{"compound": "monoclinic SnGeO4", "space_group": "P2/c", "system": "-3.6% biaxial strain in the (100) plane", "method": "PET-OMAD-S (machine-learned potential)", "strain energy per atom [meV atom⁻¹]": 27.65, "average of the two in-plane principal stresses (tension taken as positive) [GPa]": -12.12}
{"compound": "trigonal sulfur (S)", "space_group": "P3121", "method": "PBE+D3(BJ)", "minimum optical phonon frequency ω_min at the Γ point (imaginary modes negative) [1/cm]": 133.1}
{"compound": "orthorhombic Co5Pd3Si2Ge2", "space_group": "Pmm2", "system": "at 4.5 GPa", "method": "RPBE", "density of electronic states g(E) within roughly 0.4 eV on either side of the Fermi level [states/eV per atom]": 0.763, "spin polarisation in the vicinity of the Fermi level [%]": -18.03, "highest spin moment of any atom [Bohr magnetons]": 0.637}
{"compound": "orthorhombic CoPd", "space_group": "Pmm2", "system": "no spin", "method": "PBE", "density of electronic states g(E) within roughly 0.2 eV on either side of the Fermi level [states/eV per atom]": 2.851}